Simulation summary

Within the study of adsorption in BEEF-vdW (on RPBE's structures), the (100) surface of Zr4BN3 (Pm-3m) is found to have a Bayesian error estimate σ for the adsorption energy of oxygen (BEEF-vdW) of 0.26 eV.
Within the study of adsorption in BEEF-vdW (on RPBE's structures), the (111) face of cubic Ag (#225) is found to have a Bayesian error estimate σ for the adsorption energy of oxygen (BEEF-vdW) of 0.23 eV, a BEEF-vdW ensemble standard deviation of the OOH adsorption energy of 0.30 eV and a Bayesian error estimate (BEEF-vdW) for the difference in oxygen and OOH adsorption energies of 0.14 eV.
The (010) surface of Sc3Se (Cmcm) was studied in the study of adsorption in BEEF-vdW (on RPBE's structures), where its Bayesian error estimate σ for the adsorption energy of oxygen (BEEF-vdW) equals 0.45 eV.
Within the study of adsorption in BEEF-vdW (on RPBE's structures), the (010) surface of NbW (Cmmm) is found to have a Bayesian error estimate σ for the adsorption energy of oxygen (BEEF-vdW) of 0.19 eV, a Bayesian error estimate σ for the adsorption energy of nitrogen (BEEF-vdW) of 0.14 eV and a BEEF-vdW error estimate for the adsorption energy of nitrogen relative to that of oxygen of 0.20 eV.
The (10-10) face of hexagonal Ba2Ge3Zn6 (#189) was studied in the study of adsorption in BEEF-vdW (on RPBE's structures), where its Bayesian error estimate σ for the adsorption energy of oxygen (BEEF-vdW) equals 0.56 eV.
The (101) face of L10-ordered GaMn was studied in the study of adsorption in BEEF-vdW (on RPBE's structures), where its Bayesian error estimate σ for the adsorption energy of oxygen (BEEF-vdW) equals 0.26 eV, its Bayesian error estimate σ for the adsorption energy of nitrogen (BEEF-vdW) equals 0.29 eV and its BEEF-vdW error estimate for the adsorption energy of nitrogen relative to that of oxygen equals 0.21 eV.
Within the study of adsorption in BEEF-vdW (on RPBE's structures), the (100) face of monoclinic CNTa4 (#12) (slab: large) is found to have a Bayesian error estimate σ for the adsorption energy of oxygen (BEEF-vdW) of 0.32 eV.
The (111) face of cubic Pd5Se8 (#216) was studied in the study of adsorption in BEEF-vdW (on RPBE's structures), where its Bayesian error estimate σ for the adsorption energy of oxygen (BEEF-vdW) equals 0.08 eV, its BEEF-vdW ensemble standard deviation of the CO adsorption energy equals 0.11 eV and its Bayesian error estimate (BEEF-vdW) for the difference in oxygen and CO adsorption energies equals 0.08 eV.